Crystal & Theory & Result \\
\hline
Si(111) with 1/3 ML each of H, OH and SH under −2% strain & PBEsol & reaction energy for surface grafting -0.347 eV per site \\
Si(111) functionalized with 1/3 ML each of CH₃, Cl and SiH₃ under −3% strain & our DFT code (LDA) & reaction energy for surface grafting -0.232 eV per site \\
⅔ F + ⅓ Cl on the Si face of 3C-SiC(111) at +1.7% strain & PBEsol & reaction energy for surface grafting -0.960 eV per site \\
⅔ F + ⅓ N on diamond (111) at −1% strain & PBEsol & reaction energy for surface grafting 1.03 eV per site \\
Si-face 3C-SiC(111) terminated with 2/3 ML CN and 1/3 ML Br under −2.3% strain & PBEsol & reaction energy for surface grafting 0.187 eV per site \\
Si(111) terminated with 2/3 ML CN and 1/3 ML CF₃ under −2% strain & PBEsol & reaction energy for surface grafting 0.379 eV per site \\
Si(111) with 1/3 ML each of As, CF₃ and SiH₃ & VASP (PBE) & reaction energy for surface grafting 0.0841 eV per site; ionisation energy 5.31 eV \\
Si-face 3C-SiC(111) with 1/3 ML each of CH₃, H and P under +1% strain & PBEsol & reaction energy for surface grafting 0.526 eV per site \\
C-face 3C-SiC(111) terminated with 2/3 ML CN and 1/3 ML P under −3% strain & VASP (PBE) & reaction energy for surface grafting 0.568 eV per site; ionisation energy 9.84 eV; E_ea 8.73 eV \\
H/I-terminated Si(111) (H:I = 2:1, ε = +2%) & VASP (PBE) & reaction energy for surface grafting -0.246 eV per site; ionisation energy 4.94 eV; E_ea 4.49 eV \\
mixed H/SH-terminated diamond (111) surface (H:SH = 2:1) & PBEsol & reaction energy for surface grafting 0.284 eV per site \\
silicon face of cubic (3C) SiC(111) with hydrogen on two thirds of the sites and NH₂ on the rest & our DFT code (LDA) & reaction energy for surface grafting -0.158 eV per site; E_ea 3.62 eV \\
zinc-blende SiC(111) (Si face, θ_Br = ⅔ ML, θ_Cl = ⅓ ML) under an applied strain of −2.5% & VASP (PBE) & reaction energy for surface grafting 0.423 eV per site \\
−1.5% strained diamond (111) with a mixed 2:1 H/OH termination & our DFT code (LDA) & reaction energy for surface grafting 0.262 eV per site; ionisation energy 4.00 eV \\
equimolar monolayer of CH₃, fluorine and hydrogen on the silicon (111) surface under a strain of +2% & PBEsol & reaction energy for surface grafting -0.199 eV per site \\
H/Sb-terminated Ge(111) (H:Sb = 2:1, ε = −1%) & our DFT code (LDA) & reaction energy for surface grafting -0.185 eV per site \\
germanium (111) functionalized with a 2:1 mixed monolayer of CF₃ and phosphorus & PBEsol & reaction energy for surface grafting 0.676 eV per site \\
(111)-oriented germanium with a mixed monolayer (⅓ H, ⅔ CH₃) under an applied strain of −0.5% & PBEsol & reaction energy for surface grafting 0.305 eV per site \\
zinc-blende SiC(111) with 66.7% H and 33.3% Cl coverage on the C face & PBEsol & reaction energy for surface grafting 0.283 eV per site \\
⅓ CN + ⅓ F + ⅓ P on the C face of 3C-SiC(111) at −1.8% strain & PBEsol & reaction energy for surface grafting 0.630 eV per site \\
⅓ Cl + ⅓ F + ⅓ NC on Si(111) at +3% strain & our DFT code (LDA) & reaction energy for surface grafting -0.628 eV per site; ionisation energy 7.00 eV; E_ea 6.73 eV \\
1:1:1 CN/H/SiH₃-terminated 3C-SiC(111) (C face, ε = +0.8%) & PBEsol & reaction energy for surface grafting 0.152 eV per site \\
⅔ CN + ⅓ CH3 on the Si face of 3C-SiC(111) at −3% strain & our DFT code (LDA) & reaction energy for surface grafting 0.261 eV per site; ionisation energy 8.95 eV; E_ea 7.87 eV \\
(111)-oriented silicon with a mixed monolayer (⅓ H, ⅔ OH) under an applied strain of −1.7% & PBEsol & reaction energy for surface grafting -0.348 eV per site \\